First-principles data

I4/mcm TiSb2(112) on I4/mcm KInTe2(211) was studied in r²SCAN+rVV10 with HSE06 band edges (remark: this method failed a lab check: a barrier's change between two metals on one substrate), where its E<sub>c</sub> − E<sub>F</sub> at the interface equals 0.43 eV and its E<sub>F</sub> − E<sub>v</sub> at the interface equals 1.18 eV.

monoclinic ScAl<sub>3</sub>N<sub>4</sub>(010) [wurtzite (11-20)] on a zircon-type ZrSiO<sub>4</sub>(110) substrate was studied in r²SCAN+rVV10 with HSE06 band edges, where its barrier height for holes going from ScAl<sub>3</sub>N<sub>4</sub> to ZrSiO<sub>4</sub> equals 2.18 eV and its barrier height for electrons going from ZrSiO<sub>4</sub> to ScAl<sub>3</sub>N<sub>4</sub> equals 0.73 eV.

Within r²SCAN+rVV10, the cubic La<sub>2</sub>Hf<sub>2</sub>O<sub>7</sub>(110)/fcc Au(111) interface (remark: this method missed its lab check) is found to have a static ε<sub>zz</sub> of the film (z along the normal) of 25.1.

the hexagonal Ti(10-10)/emplectite BiCuS<sub>2</sub>(001) interface was studied in r²SCAN+rVV10, where its minimum interfacial distance equals 2.30 Å and its dipole potential step across the interface equals -1.13 eV.

Within HSE06 hybrid DFT, C_Si at the WSi<sub>2</sub>(110)/Si(001) interface (1.12×10¹⁴ cm⁻²) (remark: another sort of site lies lower; an idealized interface; the same calculation in r2SCAN failed its lab check) is found to have an electron barrier height of 0.77 eV and a valence-band Schottky barrier of 0.38 eV.

Within r2SCAN meta-GGA, an a-SiO<sub>2</sub>/largely crystalline HfO<sub>2</sub> stack with a dipole layer of 75% Be/25% Mg oxide (remark: a learned potential made the glass) is found to have a ΔV<sub>T</sub> of 0.016 V, a change in thickness on adding the layer of 1.179 Å and a per-cation energy referenced to the corresponding crystalline oxide of 0.341 eV.

the cubic SrMg(110)/trigonal SrSb<sub>2</sub>O<sub>6</sub>(10-11) interface was studied in r²SCAN+rVV10 (remark: this method failed a lab check: work of separation), where its separation work equals 3.73 J/m2.

Within HSE06 + SOC, In0.6875Al0.3125P/InAs0.625P0.375 on InP(001) is found to have a barrier height for electrons going from In<sub>0.6875</sub>Al<sub>0.3125</sub>P to InAs<sub>0.625</sub>P<sub>0.375</sub> of -0.712 eV, a barrier height for holes going from In<sub>0.6875</sub>Al<sub>0.3125</sub>P to InAs<sub>0.625</sub>P<sub>0.375</sub> of -0.426 eV, a computed band gap of In<sub>0.6875</sub>Al<sub>0.3125</sub>P of 1.835 eV and a computed band gap of InAs<sub>0.625</sub>P<sub>0.375</sub> of 0.697 eV.

Within r2SCAN meta-GGA, BAs(001) covered by Sc is found to have an interfacial energy of -2.77 J/m2.

monolayer antimonene stacked on monolayer SnS was studied in r²SCAN+rVV10, where its adhesion energy equals 18.38 meV/Å², its interface spacing equals 3.395 Å and its interlayer dipole step equals 0.029 eV.

Sb substituting for Si at the CoSi<sub>2</sub>(110)/Si(110) interface (1.59×10¹⁴ cm⁻²) was studied in r2SCAN meta-GGA (remark: an idealized interface; this method failed its lab check), where its change in electron barrier height upon doping equals -0.12 eV.

Within HSE06 + SOC, the junction between In<sub>x</sub>Al<sub>1−x</sub>P (x = 0.6875) and In<sub>x</sub>Ga<sub>1−x</sub>As (x = 0.375), strained to InP (110) is found to have a barrier height for electrons going from In<sub>0.6875</sub>Al<sub>0.3125</sub>P to In<sub>0.375</sub>Ga<sub>0.625</sub>As of -0.584 eV, a barrier height for holes going from In<sub>0.6875</sub>Al<sub>0.3125</sub>P to In<sub>0.375</sub>Ga<sub>0.625</sub>As of -0.553 eV, a computed band gap of In<sub>0.6875</sub>Al<sub>0.3125</sub>P of 1.712 eV and a computed band gap of In<sub>0.375</sub>Ga<sub>0.625</sub>As of 0.575 eV.

Within r²SCAN+rVV10, cubic CdSe(110) on a cubic InAs(110) substrate is found to have a barrier height for holes going from CdSe to InAs of -0.70 eV.

Pnnm Pd2B(110) on C2/m HgCdO2(100) was studied in r²SCAN+rVV10, where its minimum interfacial distance equals 1.31 Å and its dipole potential step across the interface equals -0.26 eV.

F-terminated diamond(111) covered by ReB<sub>2</sub> was studied in r²SCAN with HSE06 band edges (remark: this method failed its lab check), where its E<sub>c</sub> − E<sub>F</sub> at the interface equals 0.74 eV and its E<sub>F</sub> − E<sub>v</sub> at the interface equals 4.55 eV.

Within r²SCAN+rVV10, the orthorhombic As<sub>2</sub>O<sub>5</sub>(100)/orthorhombic BiInO<sub>3</sub>(110) interface is found to have a separation work of 1.90 J/m2, a minimum interfacial distance of 1.75 Å and a dipole potential step across the interface of 2.14 eV.

the cubic Ir(110)/monoclinic Sc<sub>2</sub>Si<sub>2</sub>O<sub>7</sub>(110) interface was studied in r²SCAN+rVV10 (remark: this method failed a lab check: work of separation), where its separation work equals 1.43 J/m2.

the C15 YNi<sub>2</sub>(111)/trigonal BaMg<sub>2</sub>Sb<sub>2</sub>(0001) interface was studied in r²SCAN+rVV10, where its minimum interfacial distance equals 2.48 Å and its dipole potential step across the interface equals 0.40 eV.

Within r²SCAN+rVV10 with HSE06 band edges, orthorhombic MoP<sub>2</sub>(010) on cubic NaF(100) (remark: this method failed a lab check: a barrier's change between two metals on one substrate) is found to have an E<sub>c</sub> − E<sub>F</sub> at the interface of 5.11 eV and an E<sub>F</sub> − E<sub>v</sub> at the interface of 3.73 eV.

the crystalline TiWN<sub>2</sub>/a-HfO<sub>2</sub> interface, interfacial oxygen 2 nm⁻² was studied in r²SCAN with HSE06 band edges (remark: a learned potential made the glass; doubtful), where its E<sub>F</sub> − E<sub>v</sub> at the interface equals 3.706 eV.

InGaAs<sub>2</sub>(110) covered by Sr was studied in r²SCAN with HSE06 band edges (remark: this method failed a lab check: a barrier's change between two contacts on one III–V crystal; this method failed a lab check: a barrier's change between two nitrides or other such compounds on Si or Ge), where its E<sub>c</sub> − E<sub>F</sub> at the interface equals -0.22 eV and its E<sub>F</sub> − E<sub>v</sub> at the interface equals 0.74 eV.

Pm-3m TiRu(100) on Cmcm CaSO4(010) was studied in r²SCAN+rVV10 with HSE06 band edges (remark: this method failed a lab check: a barrier's change between two metals on one substrate), where its E<sub>c</sub> − E<sub>F</sub> at the interface equals 1.70 eV and its E<sub>F</sub> − E<sub>v</sub> at the interface equals 6.51 eV.

Within r²SCAN+rVV10 with HSE06 band edges, B2 VTc(110) on tetragonal CdSnP<sub>2</sub>(110) (remark: this method failed a lab check: a barrier's change between two metals on one substrate) is found to have an E<sub>c</sub> − E<sub>F</sub> at the interface of -0.02 eV and an E<sub>F</sub> − E<sub>v</sub> at the interface of 1.22 eV.

Within HSE06 hybrid DFT, B_Si at the abrupt SiO<sub>2</sub>/Si(111) interface (1.95×10¹⁴ cm⁻²) (remark: an idealized interface; this method failed its lab check) is found to have a segregation energy relative to bulk silicon of -0.42 eV.

Within r²SCAN+rVV10 with HSE06 band edges, cubic La<sub>2</sub>Hf<sub>2</sub>O<sub>7</sub>(110) on a cubic Cu<sub>3</sub>VS<sub>4</sub>(110) substrate is found to have a barrier height for holes going from La<sub>2</sub>Hf<sub>2</sub>O<sub>7</sub> to Cu<sub>3</sub>VS<sub>4</sub> of -2.22 eV and a barrier height for electrons going from Cu<sub>3</sub>VS<sub>4</sub> to La<sub>2</sub>Hf<sub>2</sub>O<sub>7</sub> of 1.68 eV.

GaAs0.625Sb0.375/GaP0.25Sb0.75 on InP(001) was studied in HSE06 + SOC, where its barrier height for electrons going from GaAs<sub>0.625</sub>Sb<sub>0.375</sub> to GaP<sub>0.25</sub>Sb<sub>0.75</sub> equals 0.386 eV, its barrier height for holes going from GaAs<sub>0.625</sub>Sb<sub>0.375</sub> to GaP<sub>0.25</sub>Sb<sub>0.75</sub> equals -0.165 eV, its computed band gap of GaAs<sub>0.625</sub>Sb<sub>0.375</sub> equals 0.637 eV and its computed band gap of GaP<sub>0.25</sub>Sb<sub>0.75</sub> equals 0.858 eV.

the rock salt-structured KCl(110)–Ag(001) interface was studied in r²SCAN+rVV10 (remark: this method failed a lab check: a work of adhesion's change between two substrates), where its ideal work of separation (W<sub>sep</sub>) equals 0.40 J/m2, its W<sub>ad</sub> (capped at 2γ_metal) equals 0.40 J/m2 and its wetting angle θ equals 134 deg.

ZnO(000-1) covered by CoAl was studied in r2SCAN meta-GGA, where its interfacial energy equals -1.89 J/m2.

the crystalline Mo<sub>3</sub>Pb/a-HfSiO<sub>4</sub> interface, interfacial oxygen 7 nm⁻² was studied in r²SCAN with HSE06 band edges (remark: a learned potential made the glass; doubtful), where its E<sub>F</sub> − E<sub>v</sub> at the interface equals 3.982 eV.

the MoSi<sub>2</sub>(110)/single-layer ZrSe<sub>2</sub> junction was studied in r²SCAN+rVV10, where its work per unit area to rigidly separate the interface equals 0.904 J/m2, its interfacial separation d<sub>int</sub> equals 2.711 Å, its WF of the contact equals 4.097 eV and its E<sub>vac</sub>(with sheet) − E<sub>vac</sub>(without sheet) equals 0.970 eV.

Within HSE06 + SOC, Al0.3125Ga0.6875N/In0.0625Ga0.9375N on GaN(0001) is found to have a barrier height for electrons going from Al<sub>0.3125</sub>Ga<sub>0.6875</sub>N to In<sub>0.0625</sub>Ga<sub>0.9375</sub>N of -0.517 eV, a computed band gap of Al<sub>0.3125</sub>Ga<sub>0.6875</sub>N of 3.795 eV and a computed band gap of In<sub>0.0625</sub>Ga<sub>0.9375</sub>N of 2.962 eV.

the tetragonal Sr<sub>3</sub>SiO<sub>5</sub>(101)/monoclinic Y<sub>2</sub>SiO<sub>5</sub>(10-1) interface was studied in r²SCAN+rVV10, where its separation work equals 1.56 J/m2, its minimum interfacial distance equals 2.15 Å and its dipole potential step across the interface equals -1.56 eV.